bare α-Al2O3(0001), C atom (in CH3; bonded to 3 H, and to Al of the surface) of reacted SiHMe3 (split into C2H7Si (on Al and O) and CH3 (on Al)), coverage 0.73 per nm² / r2SCAN+rVV10 (remark: other products may be lower) / shortest bond length C-H: 1.09 Å / longest bond length C-H: 1.10 Å / bond length C-Al (to the surface): 1.97 Å / height above the adsorbate-free surface's top heavy atom: 2.6 Å
adsorbate-free Si(100) with buckled Si-Si dimers in a p(2×2) arrangement, C atom (bonded to 2 H and 2 C; 2.9 Å above the adsorbate-free surface's top heavy atom) of intact adsorbed BuSH, at a coverage of 0.85/nm² / r2SCAN+rVV10 / shortest bond length C-H: 1.09 Å / longest bond length C-H: 1.10 Å / shortest bond length C-C: 1.52 Å / longest bond length C-C: 1.53 Å
clean Mo(110), C atom (bonded to 3 H and Si; one of 3 alike) of intact adsorbed SiMe3Cl, at a coverage of 0.89/nm² / r2SCAN+rVV10 (remark: at best metastable, as a reacted form is lower) / shortest bond length C-H: 1.09 Å / longest bond length C-H: 1.10 Å / bond length C-Si: 1.85 Å / height above the adsorbate-free surface's top heavy atom: 3.5 Å
SiO2(101) (α-cristobalite, 4.9 Si–CH3 nm⁻²), C atom (in C4H12N2Sn, which has no bond to the surface; bonded to 3 H and N; one of 4 alike) of reacted Sn(NMe2)4 (split into C7H21N3Sn (with CH3 from the slab, with no bond to the surface) and C2H6N (on Si)), at a coverage of 0.61/nm² / r2SCAN+rVV10 (remark: other products may be lower) / shortest bond length C-H: 1.09 Å / longest bond length C-H: 1.11 Å / bond length C-N: 1.44 Å / height above the adsorbate-free surface's top heavy atom: 5.3 Å
O-precovered Ru(0001) (0.25 ML, hcp sites, 2×2), C atom (in C9H15Pt; bonded to 2 H and C, and to 2 Ru of the surface) of the adsorbed product of the step Pt(MeCp)Me3 → C9H15Pt* + H* (Pt(MeCp)Me3 dissociates at a C-H bond of the ring's methyl), at a coverage of 0.99/nm² / r2SCAN+rVV10 (remark: the product may have lower forms) / shortest bond length C-H: 1.09 Å / longest bond length C-H: 1.10 Å / bond length C-C: 1.48 Å / shortest bond length C-Ru (to the surface): 2.23 Å / longest bond length C-Ru (to the surface): 2.57 Å / height above the adsorbate-free surface's top heavy atom: 0.9 Å
bare NiAl(110) surface, C atom (bonded to 3 H and N; one of 8 alike) of intact adsorbed Sn(NMe2)4, at a coverage of 1.08/nm² / r2SCAN+rVV10 (remark: partly dissociated, with a bond stretched by over 18%) / shortest bond length C-H: 1.09 Å / longest bond length C-H: 1.10 Å / bond length C-N: 1.47 Å / height above the adsorbate-free surface's top heavy atom: 2.7 Å
bare RuAl(110), C atom (bonded to 3 H and N; one of 3 alike) of intact adsorbed NMe3, coverage 1.00 per nm² / r2SCAN+rVV10 / shortest bond length C-H: 1.09 Å / longest bond length C-H: 1.10 Å / bond length C-N: 1.48 Å / height above the adsorbate-free surface's top heavy atom: 3.1 Å
bare W(110), C atom (bonded to 2 H, C and Ru, and to 2 W of the surface) of intact adsorbed (2,4-dimethylpentadienyl)(ethylcyclopentadienyl)ruthenium, coverage 0.88 per nm² / r2SCAN+rVV10 (remark: partly dissociated, with a bond stretched by over 18%) / shortest bond length C-H: 1.11 Å / longest bond length C-H: 1.16 Å / bond length C-C: 1.47 Å / bond length C-Ru: 2.34 Å / shortest bond length C-W (to the surface): 2.43 Å / longest bond length C-W (to the surface): 2.62 Å
bare amorphous InGaZnO4 substrate, C atom (bonded to 3 H and Si; C-Si 1.85 Å) of intact adsorbed SiMe3(NHSiMe3), at a coverage of 0.86/nm² / r2SCAN+rVV10 (remark: one small patch, and a learned potential made the glass; a bond of the surface opens) / shortest bond length C-H: 1.09 Å / longest bond length C-H: 1.10 Å / height above the adsorbate-free surface's top heavy atom: -0.9 Å
clean Rh(111), C atom (bonded to 3 H and C; one of 2 alike) of intact adsorbed iPrOH, at a coverage of 1.01/nm² / r2SCAN+rVV10 / shortest bond length C-H: 1.09 Å / longest bond length C-H: 1.10 Å / bond length C-C: 1.51 Å / height above the adsorbate-free surface's top heavy atom: 3.3 Å
gaseous 2-dimethylaminoethanol (Hdmae), C atom (bonded to 2 H, N and C), isolated-molecule calculation / r2SCAN+rVV10 / shortest bond length C-H: 1.09 Å / longest bond length C-H: 1.11 Å / bond length C-N: 1.46 Å / bond length C-C: 1.52 Å
0.25 ML O(fcc)/Ir(111)-(2×2), C atom (bonded to 3 H and N; one of 2 alike) of intact adsorbed HNMe2, at a coverage of 0.98/nm² / r2SCAN+rVV10 / shortest bond length C-H: 1.08 Å / longest bond length C-H: 1.09 Å / bond length C-N: 1.48 Å / height above the adsorbate-free surface's top heavy atom: 1.8 Å